Computed values

| formula | symmetry | case | functional | remark | result |
|---|---|---|---|---|---|
| gaseous Al(OEt)2 | - | name: diethoxoaluminium | B2GP-PLYP-D3(BJ)//ωB97X-D3(BJ) | not checked against measurements | first vertical ionization energy 7.89 eV; ionization energy (adiabatic, cation rearranged) 6.65 eV; EA (vertical) 0.96 eV; adiabatic electron affinity (AEA) 1.42 eV; vertical photodetachment energy of the anion 1.82 eV |
| α-SnO | P4/nmm | interstitial Li, with the pure elements as reservoirs | DFT-HSE06 | an unsure finite-size correction; a lower state may be missing; not checked against measurements | formation energy (E_F = E_g/2) 0.14 eV; thermodynamically stable charge state at E_F = E_VBM + E_g/2 1 e; formation energy at the VBM for charge state +1 -0.04 eV |
| bare W(110) | - | reaction HfCp2Me2 → Hf(C5H5)2Me* + Me* (HfCp2Me2 = bis(cyclopentadienyl)dimethylhafnium), 1.13 nm² cell, gas at 10 Pa | transition-state theory on r²SCAN+rVV10 | this method missed its lab check on sticking probabilities | common logarithm of the rate coefficient for the reverse process (per second) at 250 °C 4.6 |
| an O vacancy near the interface of SiO2 on Si0.5Ge0.5(001) strained to Si | - | 2.7 Å into the amorphous SiO2 from interface 1, at a site bonded to 2 Si | DFT-HSE06 | one site in one model; one charge is only metastable; not converged with the cell's size; this method missed its lab check | total mass-weighted displacement, +2/+1 4.0 amu^½ Å |
| C | Fd-3m | Zn on C's site, charge +1, 3 unpaired electrons, no free-carrier scattering, 1e20 defects/cm³ | HSE06 (partly with r²SCAN force constants) + T-matrix and Boltzmann transport | the same calculation in r2SCAN missed its lab check on dopants that give free carriers; leaves out scattering by the defect's spin or reorientation; from a small supercell, whose images affect the defect strongly | lattice thermal conductivity reduction at 300 K 75 %; defect contribution to the thermal resistivity at 300 K 1.2 m K/kW |
| amorphous Ga-Zn-O with Ga:Zn = 5:1 | - | O atom (neighbours Ga at 1.86 Å (which has 5 O), Ga at 1.89 Å (5 O), Zn at 1.98 Å (5 O); 3.01 Å from the defect) at interstitial H (charge -1; as H on metal; nearest metals Ga at 1.6 Å, Ga at 2.4 Å, Ga at 2.9 Å, Ga at 3.0 Å and Zn at 3.1 Å) | LAK on r²SCAN geometries | such values missed their lab check; a learned potential made the glass; usually not the lowest form at this charge | ¹⁷O QCC (C_Q) -2.70 MHz; electric-field-gradient (EFG) asymmetry η 0.62 |
| the reaction CH2CHCH2* → CH2CH* + CH2* on Co/Si-terminated CoSi(100) | - | - | RPBE//rev-vdW-DF2 | the barrier may be too low, as DFT didn't follow the whole path | transition-state energy relative to the adsorbed reactant 1.20 eV |
| Al(110) surface carrying 1.1 adsorbed fluorine atoms per nm², with no termination before adsorption | - | reaction F(g) → F(surface), 0.90 nm² cell | r²SCAN+rVV10 | this method missed its lab check | average reaction energy from zero to this coverage -5.42 eV |
| phosphosilicate glass with one P to eight Si (modelled as Si32P4O74) | - | reaction P-O + H2O → P-OH + H-O of one molecule with one P-O bond, at one 1.54 Å bond picked as typical, with the attacked P bonded to 4 O, and the leaving O to 1 P and 1 Si at an angle of 157° to the bond | r²SCAN on r²SCAN+rVV10 geometries | not checked against measurements; the glass is a bond-switching model; other bonds change too | E(pre-reaction complex) − E(empty glass) − E(free molecule) 0.44 eV |
| Si27C18O45H54 supercell representing low-k OSG (SiCOH) with 2 terminal methyls per 3 Si | - | one HCl molecule | rev-vdW-DF2 on r²SCAN+rVV10 geometries | not checked against measurements; the glass is a bond-switching model; in some cells one of the path's saddles is unconfirmed, so the barrier may be too low, or a lower path may be missing, or the top is approximate, as no saddle converged, or what the saddle joins is unconfirmed | median percolation barrier for permeation through 5 glass cells, each measured from the free gas 0.15 eV; median E_a for diffusion (highest transition state on the easiest route through the glass vs. the most stable site, n = 5 cells) 0.56 eV |
| (100) surface of Si0.5Ge0.5 in the 2×1 reconstruction with one H at each end of every dimer | - | etch step (*Si)2(*SiH)Ge(OH) + H2O(g) + H2O(g) → (*Si)(*SiH)Ge(OH)2 + *SiH + H2O(g) (H2O breaking the Ge-Si back bond, with a second H2O as the proton's relay), at the Ge that starts bonded to O at 1.81, Si at 2.40, Si at 2.41 and Si at 2.46 Å, whose 2.41 Å bond breaks, 1.22 nm² cell | r²SCAN+rVV10 | one random arrangement of the alloy | transition-state imaginary frequency ν‡ (lower limit) 1039 cm-1 |
| the product complex of the gas-phase protolysis Rh(CH2CHCHCH2)Cp + N2H4 → Rh(CH2CHCHCH2)(NH2NH) + CpH | - | singlet | ωB97M-V//ωB97X-D3(BJ) | not checked against measurements | enthalpy at 298 K with respect to the infinitely separated reactants 95.2 kJ/mol |